First-principles data

Task: estimate the GGA-PBE result for RbLu4In5 (P4/mmm).
Answer: formation enthalpy -0.30 eV/atom

Task: estimate the r²SCAN result for Li2SO4·H2O (P2_1).
Answer: formation enthalpy -1.75 eV/atom
In experiments on it, the formation enthalpy is -414.8 kcal/mol for Li2SO4(H2O) (298 K).

Task: estimate the r²SCAN result for NaLaVO4 (P4/nmm).
Answer: formation enthalpy -2.95 eV/atom

Task: estimate the r²SCAN+rVV10 result for Li4TeI2 (P-3m1).
Answer: formation enthalpy -1.27 eV/atom

Q: What does r²SCAN give for HfSiSe (P4/nmm)?
A: The formation enthalpy is -1.10 eV/atom.

Task: estimate the r²SCAN+rVV10 result for Zr3V2As3 (P4/nmm).
Answer: formation enthalpy -1.06 eV/atom

Q: What does r²SCAN+rVV10 give for SnGeS4 (C2/m)?
A: The formation enthalpy is -0.41 eV/atom.

Task: estimate the GGA-PBE result for Sr2W6P9 (P-62m) (no spin).
Answer: formation enthalpy -0.53 eV/atom

Q: What does r²SCAN give for KBi2CuS4 (P21/m)?
A: The formation enthalpy is -0.61 eV/atom.

Q: What does r²SCAN give for BaAuGa3 (I4mm)?
A: The formation enthalpy is -0.58 eV/atom.

Task: estimate the r²SCAN+rVV10 result for LiMo4B4 (P-4m2).
Answer: formation enthalpy -0.40 eV/atom

Q: What does r²SCAN give for Mg3V5B12 (P-6m2)?
A: The formation enthalpy is -0.59 eV/atom.

Task: estimate the GGA-PBE result for PaAu2Pb (Fm-3m).
Answer: formation enthalpy -0.29 eV/atom

Q: What does r²SCAN+rVV10 give for Tl2O (thallium(I) oxide) (P-3m1)?
A: The formation enthalpy is -0.68 eV/atom.
Experimentally, Tl2O (R-3m) has a formation enthalpy of -175 kJ/mol (298 K).

Task: estimate the r²SCAN result for Tl2Ba2S3 (I2_13).
Answer: formation enthalpy -1.52 eV/atom

Q: What does r²SCAN give for LaPd2Tl (Fm-3m)?
A: The formation enthalpy is -0.62 eV/atom.